Calculated properties

Task: estimate the LDA result for neutral S on the Pb site (S_Pb) (next to 6 S) in Pb3Sn3S5Se in Cm (cell size N_atoms = 36).
Answer: theoretical gap between filled and empty levels 0.000 eV

Q: What does HSE give for a Cu-on-Zn substitution (Cu_Zn) (site 1 of 2) in zinc monoxide in P63mc (25% Cu doping)?
A: The theoretical gap between filled and empty levels is 0.000 eV, the net spin moment of the cell is 1 μB and the largest spin moment on one atom is 0.640 μB.

Task: estimate the PBE0 result for a N-on-O substitution (N_O) (site 1 of 4) in LuYTa2O8 in C2 (12.5% N doping).
Answer: theoretical gap between filled and empty levels 2.942 eV, net spin moment of the cell 1 μB and largest spin moment on one atom 0.610 μB

Task: estimate the PBE+D2 result for the neutral P self-interstitial (P_i) in AlB3P4 in P-43m (cell size N_atoms = 32).
Answer: theoretical gap between filled and empty levels 0.024 eV

Task: estimate the HSE result for neutral F at an interstitial site (F_i) in BiFeO2S in P4mm (cell size N_atoms = 30).
Answer: theoretical gap between filled and empty levels 0.989 eV, net spin moment of the cell 1 μB and largest spin moment on one atom 3.862 μB

Task: estimate the rVV10 result for a Nb-on-Zr substitution (Nb_Zr) in ZrTiS4 in P-3m1 (1/4 substitution).
Answer: theoretical gap between filled and empty levels 0.000 eV

Q: What does GGA-PBEsol give for RuSi in P212121 (under +1.5% of biaxial strain in the (001) plane)?
A: The theoretical gap between filled and empty levels is 0.125 eV.

Task: estimate the PBE+D3 result for CaGa2As2 in R-3m.
Answer: theoretical gap between filled and empty levels 0.000 eV